The etch step I(g) → I (on its neighbour Si), with the surface's Si-Si parted (the first reaction of I• near the Si-Si chain bond of (*Si)(*SiH)2SiI) on Si(110) capped by a monolayer of H, one on each topmost Si (1.25 nm² cell) was studied in r²SCAN+rVV10 (remark: this method missed its lab check on barriers; a barrierless path may exist; another bond may react more easily; semilocal DFT tends to lower or remove radicals' barriers; without the halogen atom's spin-orbit coupling), where its transition-state energy (relative to the separated reactants) equals -0.27 eV.
Within transition-state theory on rev-vdW-DF2//r²SCAN+rVV10, the reaction O-H* + HfCpCl3 → O-HfCl3* + CpH (HfCpCl3 = trichloro(cyclopentadienyl)hafnium) on amorphous TiO2 with 4.1 OH/nm² (1.46 nm² cell, gas at 10 Pa) (remark: this method missed its lab check on sticking probabilities; one patch of a glass that a learned potential made; with estimated vibrations) is found to have a log10 of the rate constant of the reaction from the adsorbed state in s⁻¹ (250 °C) of 3.5.
Within r²SCAN with HSE06 band edges, P on Li's site in ferroelectric LiNbO3 (space group R3c) (with the pure elements as reservoirs) (remark: not checked against measurements) is found to have a formation energy with Fermi level in mid gap of -0.48 eV and a most stable charge with Fermi level in mid gap of 4 e.
Within ωB97X-D3(BJ), gaseous SiH(OH)2 (name: hydridodihydroxosilicon) is found to have a Hirshfeld charge on the Si atom of 0.34 e, a Hirshfeld charge on the lone H on the central Si of -0.07 e, a least positive Hirshfeld charge on one hydroxo ligand of -0.15 e, a most positive Hirshfeld charge on one hydroxo ligand of -0.13 e, a Hirshfeld spin population on the Si atom of 0.72 and a Hirshfeld spin population on the lone H on the central Si of 0.10.
scandium and niobium co-doped ZrO2, antipolar orthorhombic phase (Pbca), at 12.5% and 12.5% of cation sites, respectively (stress-free, one quasi-random Zr24Sc4Nb4O64 cell) was studied in r²SCAN+rVV10 (remark: not checked against measurements), where its shortest edge of the pseudocubic cell equals 4.998 Å, its middle edge of the pseudocubic cell equals 5.059 Å and its longest edge of the pseudocubic cell equals 5.229 Å.
Within optB88-vdW//rev-vdW-DF2, the elementary step SiHBr* + * → SiH* + Br* on Mo(321) (remark: the same calculation in rev-vdW-DF2 missed its lab check; no saddle, as the path falls straight to the products) is found to have an energy of the proposed path's top above the adsorbed reactant of 0.06 eV.
Within ωB97M-V//ωB97X-D3(BJ), gaseous ScBr(NH2) (name: amidobromoscandium) (remark: not checked against measurements) is found to have an adiabatic ionization energy of 6.39 eV.
Within CCSD(T)//ωB97X-D3(BJ), the gas-phase dissociative ionization e⁻ + La(vinyl)Cl2 → LaCl2⁺ + C2H3 + 2 e⁻ (remark: not checked against measurements) is found to have a thermochemical threshold energy at 0 K of 9.38 eV.
Within a collision-limit estimate on PBE0-D3(BJ) with Lindemann falloff, the gas-phase reaction Ru(cod)(CO)3 → Ru(CO)3 + cod (cod: 1,5-cyclooctadiene) (remark: not checked against measurements) is found to have a log10 of an upper bound on the rate constant in s⁻¹ (300 °C, in 100 Pa of N2) of -1.5.
Within r²SCAN molecular dynamics, the recoil ejection of Cl from the surface of initially bare TiN(100), then modified (N replaced by 3 Cl: 1.4 per nm²) (kick along the outward normal to the Cl atom, which has 4 Cl-Ti bonds to the surface and lies 0.95 Å below the highest atom, 0.71 nm² cell at 0 K) (remark: not checked against measurements; the fragment may still share charge with the slab where its flight was stopped) is found to have an outward kinetic energy left to the Cl once it has escaped (estimated after a recoil of 4.784 eV) of 0.07 eV.
the gas-phase dissociative electron attachment e⁻ + InMeI2 → InMeI⁻ + I was studied in ωB97M-V//ωB97X-D3(BJ) (remark: not checked against measurements), where its thermochemical threshold energy at 0 K equals 0.53 eV.
oxygen vacancy in amorphous In–Ga–Zn–O (In:Ga:Zn = 3:1:1) (mean over samples) was studied in HSE06 (relaxed in HSE06) + transition-state theory with r²SCAN prefactors (remark: a learned potential made the glass; not checked against measurements), where its activation energy of the defect's diffusivity (charge +2, 100 to 400 °C) equals 1.31 eV.
An In atom (bonded to 6 O; 3.59 Å from the defect) at an O vacancy (charge +2; the missing O was bonded to 1 In, 1 Ga and 2 Zn; nearest metals Zn at 1.6 Å, In at 2.3 Å, Zn at 2.3 Å, Ga at 2.7 Å and In at 3.4 Å) in InGaZnO4 quenched into the amorphous state at 270 K ps⁻¹ was studied in r²SCAN (remark: not checked against measurements; a learned potential made the glass; without the cell's charged background, about 0.2 eV higher per unit of positive charge; with the core hole its sign may differ), where its initial-state In 1s binding-energy shift (relative to its element's mean in the defect-free film) equals -0.15 eV and its initial-state In 1s binding-energy shift (relative to the same atom without the defect) equals -0.02 eV.
the gas-phase dissociative electron attachment e⁻ + GeH2Et → GeH2⁻ + C2H5 was studied in r²SCAN-D4//ωB97X-D3(BJ) (remark: not checked against measurements), where its thermochemical threshold energy at 0 K equals 0.71 eV.
Within r²SCAN+rVV10//rev-vdW-DF2, AlHF2(a) → AlF2(a) + H(a) on RhAl(110)-Al/Rh (remark: the same calculation in rev-vdW-DF2 missed its lab check) is found to have an activation barrier from the adsorbed reactant of 0.04 eV and an energy of the transition state relative to the gas-phase reactant of -2.99 eV.
SiGe oxide etching by HF2⁻(aq) (cluster Ge(OH)2F-OSiH3, Ge-O bond broken) (3 further explicit waters, etchant at 1 mol/L, associative path) was studied in r²SCAN-D4/SMD//B3LYP-D4 (remark: this method missed its lab check; in ωB97M-V/SMD it lies below a neighboring minimum, so is no barrier from that side), where its Gibbs energy of the third transition state relative to the separated reactants (H transfer, 25 °C) equals -24.9 kJ/mol.
Within ωB97X-D3(BJ), gaseous SiH2(OH)2 (name: dihydroxysilane) is found to have a zero-point energy of 1.250 eV, a lowest harmonic wavenumber of 249 cm-1 and a highest harmonic wavenumber of 3924 cm-1.
CN on Si-terminated tetragonal MoSi2(112) was studied in RPBE//rev-vdW-DF2 (remark: the same calculation in rev-vdW-DF2 missed its lab check), where its formation energy (against CH4(g), NH3(g) and H2(g)) equals 2.51 eV.
Within r²SCAN+rVV10//rev-vdW-DF2, the step from cyclo[C(CH2CH2)CH(O)CHCHCHCH]* and O* (initial state) to cyclo[C(CH2CH)CH(O)CHCHCHCH]* and OH* (final state) on the Ru(10-11) facet (remark: the same calculation in rev-vdW-DF2 missed its lab check) is found to have an activation barrier from the separately adsorbed reactants of 1.34 eV.
Within optB86b-vdW, an antiparallel bilayer of MoSi2N4 in AbBcBbA AcCbCcA stacking (sites lettered from the bottom, anions in capitals) (remark: not checked against measurements; sensitive to the choice of valence shells) is found to have an energy relative to AbBcBbA BaAcAaB stacking of 74.29 meV per unit cell and an interlayer spacing between the facing atomic planes of 3.441 Å.
a pseudomorphic W overlayer on single-layer MoS2 was studied in rev-vdW-DF2 (remark: the same calculation in r2SCAN+rVV10 missed its lab check on wetting), where its energy per atom to add monolayer 1 from the unstrained bulk metal (negative if it wets) equals 3.16 eV, its energy per atom to add monolayer 2 from the unstrained bulk metal equals -0.17 eV, its energy per atom to add monolayer 3 from the unstrained bulk metal equals 0.82 eV, its change in surface energy from the first monolayer, against the bulk metal equals 5.81 J/m² and its binding energy per atom of the first monolayer against free atoms (positive if bound) equals 5.57 eV.
Within LAK + Landauer transport, the bcc Mo(110) / AlNi-terminated Cmmm Ni5Al3(001) junction (listed from the bottom up, matched at 14:4 surface cells, strained by up to 2.4%, close-packed rows parallel) (remark: the same calculation in r2SCAN missed its lab check on sharp joins of pure metals; an idealized interface) is found to have a specific resistance of 2.29 fΩ m², a mean electron reflection probability (incident from the lower Mo) of 74.8 %, a mean electron reflection probability (incident from the upper Ni5Al3) of 53.8 % and a Landauer conductance per area of 0.2806 ×10¹⁵ S/m².
Substitutional Be on the Ge site in zincblende Ge0.5Si0.5 (space group F-43m) (ordered model, charge -2, no free-carrier scattering) was studied in HSE06 (partly with r²SCAN force constants) + T-matrix and Boltzmann transport (remark: the same calculation in r2SCAN missed its lab check on dopants that give free carriers; from a small supercell, whose images affect the defect strongly; the real, disordered material conducts heat much less well), where its threshold defect concentration (lowering the lattice thermal conductivity at 300 K by 10%) equals 1.4e+19 cm⁻³ and its threshold defect concentration (lowering the lattice thermal conductivity at 300 K by 50%) equals 1.8e+20 cm⁻³.
Within PBEsol on HSE06 geometries, a C vacancy defect adjacent to substitutional P on the C site in 4H-silicon carbide (4H polytype, charge 0, spin 1/2, on the hexagonal site of C and the quasi-cubic site of C, about Cs symmetry, nucleus: P with 4 Si at 2.14 to 2.26 Å, part of the defect, 3.4 Å from the atom with the most spin) (remark: this charge is never the stable one) is found to have a net spin on the atom (in its Voronoi cell) of 0.009 electrons.
Within r²SCAN with HSE06 band edges, substitutional Br on the O site in rutile stannic oxide (space group P4_2/mnm) (remark: a further charge may be stable; this method missed its lab check) is found to have a highest stable charge of 1 e and a lowest stable charge of 0.00 e.
dissociation of adsorbed SiF4 into SiF3* and F* on Si-terminated C54 TiSi2(111) was studied in rev-vdW-DF2 (remark: DFT didn't follow the whole path), where its F-Si distance in the transition state (breaking bond) equals 1.71 Å, its magnitude of the transition state's imaginary frequency (rigid slab) equals 81 cm-1, its net Bader charge on the adsorbate in the transition state equals -0.41 e and its zero-point correction to the forward barrier equals -0.03 eV.
the gas-phase electron-impact dissociative ionization e + CF3OCHF2 → CHF2OCF2⁺ + F + 2e (parent molecule: difluoromethyl trifluoromethyl ether) was studied in CCSD(T)//ωB97X-D3(BJ), where its thermochemical threshold energy at 0 K equals 13.26 eV.
Within LAK with a full core hole on r²SCAN geometries, an O atom (of a hydroxyl; neighbours Zn at 1.98 Å (which has 4 O), In at 2.19 Å (5 O), In at 2.53 Å (6 O); H at 0.970 Å; 0.97 Å from the defect) at interstitial H (charge +1; as a hydroxyl; nearest metals Zn at 2.3 Å, In at 2.6 Å, In at 2.8 Å, Ga at 2.8 Å and Zn at 3.3 Å) in amorphous In-Ga-Zn-O (In:Ga:Zn = 1:1:2) (1 eV broadening, energy scale calibrated to ZnO's measured peak) (remark: not checked against measurements; a learned potential made the glass) is found to have a peak cross-section of the O K-edge absorption (1st of 3 peaks) of 1.61 Mb, a peak cross-section of the O K-edge absorption (2nd of 3 peaks) of 0.74 Mb and a peak cross-section of the O K-edge absorption (3rd of 3 peaks) of 0.51 Mb.
Within r²SCAN+rVV10, HfCp2Me2 adsorbed on hydroxylated α-Al2O3(0001), with 15.3 bridging OH per nm² (coverage 0.73 per nm², intact) is found to have a net Bader charge on the adsorbate of 0.00 e and a vacuum level shift on adsorption of 0.39 eV.
the gas-phase dissociation TaCl3Br2 → TaCl2Br2 + Cl was studied in PBE0-D3(BJ)//ωB97X-D3(BJ) (remark: not checked against measurements), where its bond dissociation energy at 0 K equals 3.59 eV.
CH3C(O)OOH + SiH2(OH)(SiH3) → CH3COOH + SiH2(OH)(OSiH3) (in water) (undissociated molecules at 1 mol/L in pure water, no explicit solvent) was studied in LC-ωPBE-D3(BJ)/SMD//B3LYP-D4 (remark: checked against only a few measurements), where its Gibbs energy of reaction at 25 °C equals -529.2 kJ/mol.
wurtzite AlN with Zn on 16.7% of the cation sites and Si on 16.7% of the cation sites ((0001) film at -3% biaxial strain, one quasi-random Al32Zn8Si8N48 cell) was studied in r²SCAN+rVV10 (remark: this method missed its lab check), where its optical permittivity perpendicular to c equals 4.41 and its optical permittivity along c equals 4.70.